We ran PET-MAD, on a structure that it relaxed and DFT didn't on the (10-10) ThLi$_2$I$_6$ surface (P-31c, #163) (slab: large) and found that its MLIP adsorption energy of CO (MLIP-relaxed structure) is -0.30 eV.

We ran GGA-PBEsol on Sc4TaC4 (C2/m) and found that its heat of formation is -0.6 eV per atom.

We ran r2SCAN meta-GGA on LiBiO3 (Pnna) and found that its compression modulus is 89 GPa.

We ran r2SCAN meta-GGA on the (001) Be$_2$Cu$_2$Ni surface (I4/mmm, #139) (without spin polarization) and found that its workfunction is 4.9 eV.

We ran r2SCAN meta-GGA on Al$_7$Ni$_2$Mn$_7$ (P4/mmm, #123) and found that its compression modulus is 97 GPa.

When the (0001) Cr$_2$Ni$_5$O$_8$ surface (P-3, #147) is calculated with r2SCAN meta-GGA, the surface energy γ is 1.5 J/m^2.

We ran r2SCAN meta-GGA on a neutral Al vacancy in FeAlN2 (P3m1) and found that its vacancy-induced change in total magnetic moment is 1 Bohr magnetons.

We ran r2SCAN meta-GGA on Zr$_2$CeN$_4$ (C2/m, #12) and found that its crystal density is 6.78 g/cm³, its formation energy with respect to competing phases is 17 meV/atom and its cohesive energy per atom is 6.67 eV per atom.

When Sr6ZnFe2WO14 (C2) is calculated with r²SCAN+U, the crystal density is 5.93 g/cm³ and the formation energy with respect to competing phases is 19 meV/atom.

We ran r2SCAN meta-GGA on Sr2CaTi3O9 (P4/mmm) and found that its magnetic moment per atom is 0.0 μB/atom.

When Pt$_3$Ba$_2$ (Cmce, #64) is calculated with r²SCAN+rVV10, the shear modulus is 27 GPa and the tensile modulus is 74 GPa.

We ran r2SCAN meta-GGA on the (110) AlCo$_5$Zr$_2$B$_2$ surface (P4/mbm, #127) and found that its surface energy γ is 2.7 J/m^2.

When Zr$_6$Pb$_2$C$_3$H$_4$ (R-3m, #166) is calculated with r2SCAN meta-GGA, the heat of formation is -0.8 eV per atom.

When the (12-1) surface of BiAl(AsO3)(BO3) (P1) is calculated with r2SCAN meta-GGA, the surface energy γ is 0.6 J/m^2.

When the (001) Ga$_4$IrSr surface (Pmma, #51) is calculated with r2SCAN meta-GGA, the workfunction is 2.9 eV.

When Al$_2$GaIr$_3$Sr (P4/nmm, #129) is calculated with r²SCAN+rVV10, the average volume per atom is 18 Å3/atom.

When HoAsO4 (I41/amd) is calculated with HSE06 hybrid DFT (remark: 4f levels left out), the theoretical direct band gap is 6.12 eV and the theoretical E$_g$^SOC is 6.12 eV.

We ran r2SCAN meta-GGA on the (131) surface of Ca2LaYGa2O8 (Pmc21) and found that its surface energy γ is 1.2 J/m^2.

We ran r2SCAN meta-GGA on Ta$_8$Sc$_8$N$_{16}$H (P-6m2, #187) (without spin polarization) and found that its crystal density is 9.75 g/cm³, its cohesive energy per atom is 7.06 eV per atom and its density of states at the Fermi energy is 0.182 per eV per atom.

We ran r2SCAN meta-GGA on BeRuDySi (P2$_1$/m, #11) (remark: 4f moments left out) and found that its magnetic moment per atom is 0.0 μB/atom.

When Th$_2$N$_2$Te (P-3m1, #164) is calculated with r2SCAN meta-GGA, the magnetic moment per atom is 0.0 μB/atom.

When the (10-13) MgZn2-type Al$_2$Hf surface is calculated with r2SCAN meta-GGA, the surface energy γ is 1.9 J/m^2.

We ran r2SCAN meta-GGA on the (101) TiAgO$_2$F perovskite surface and found that its surface energy γ is 0.4 J/m^2.

We ran r2SCAN meta-GGA on Pd4In3Sb5 (P-43m) and found that its heat of formation is -0.3 eV per atom.

When Sr2ZnGe2O7 (P-421m) is calculated with r2SCAN meta-GGA, the shear modulus is 38.4 GPa and the tensile modulus is 100 GPa.

We ran r2SCAN meta-GGA on LaLuC$_3$N$_6$ (R3c, #161) and found that its crystal density is 3.81 g/cm³, its formation energy with respect to competing phases is 24 meV/atom and its cohesive energy per atom is 6.33 eV per atom.

We ran a learned potential, on slabs that it relaxed and DFT didn't on Bi$_3$Ti$_3$LaKSb$_2$ (C2/m, #12) and found that its weighted surface energy ⟨γ⟩ from the Wulff construction (slabs optimised with an ML potential, not with DFT) is 0.36 J/m^2, its surface area share of the dominant form in the equilibrium morphology (slabs relaxed by ML potential, not DFT) is 72 %, its equilibrium crystal shape (ECS) flatness (slabs relaxed by ML potential, not DFT) is 4.71, its elongation of the Wulff polyhedron based on surface slabs relaxed by a machine-learned force field instead of DFT is 1.03 and its sphericity Ψ of the Wulff construction from slabs optimized with a machine-learned interatomic potential and not with DFT is 0.62.

When Al$_3$CrMoSi (C2, #5) is calculated with r2SCAN meta-GGA, the average energy of a set of vacancies is 2.11 eV.

We ran r²SCAN+rVV10 on the (20-21) TaKTe$_2$ surface (P6$_3$/mmc, #194) and found that its surface energy γ is 0.5 J/m^2.

When In$_2$Ca$_6$O (Fm-3m, #225) is calculated with r2SCAN meta-GGA, the crystal density is 3.28 g/cm³, the formation energy with respect to competing phases is 46 meV/atom, the cohesive energy per atom is 3.24 eV per atom and the density of states at the Fermi energy is 0.50 per eV per atom.

We ran r2SCAN meta-GGA on the (0001) TlPt surface (P6/mmm, #191) (slab: large) and found that its DFT-r2SCAN adsorption energy of atomic oxygen is 1.49 eV.

We ran r2SCAN meta-GGA on Co$_4$Fe$_3$Ge (P4/mmm, #123) and found that its crystal density is 8.56 g/cm³, its formation energy with respect to competing phases is 6 meV/atom, its cohesive energy per atom is 4.80 eV per atom and its density of states at the Fermi energy is 0.24 per eV per atom.